Y3NiPtAg3 (P-62c) | TM (remark: doubtful: it includes the strain energy of another functional's geometry) | energy of mixing from Y3Pt2Ag3 and Y3Ni2Ag3 in the P-62m structure: 5.629 meV/atom